DFT results

Crystal & Case & Method & Remark & Result \\
\hline
surface reaction MoO$_2$Br$_2$_ads → MoOBr$_2$_ads + O_ads on single-crystal Mo(321) & - & r2SCAN+rVV10//rev-vdW-DF2 & the same calculation in rev-vdW-DF2 missed its lab check; it probably has a faster way to split; further bonds break past the saddle & activation barrier from the adsorbed reactant 0.19 eV; energy of the transition state relative to the gas-phase reactant -6.97 eV \\
reaction Ru(CH2CHCHCH2)(PhEt)* → Ru(CH2CHCHCH)(PhEt)* + H* on Ru(0001) precovered with 3.8 NH per nm² & 1.59 nm² cell, PhEt: ethylbenzene & r2SCAN+rVV10//rev-vdW-DF2 & the same calculation in rev-vdW-DF2 missed its lab check on clean surfaces' barriers & activation barrier from the adsorbed reactant 0.34 eV; energy of the transition state relative to the gas-phase reactant -2.17 eV; energy of the transition state less that on the clean surface, both relative to the gas 1.31 eV \\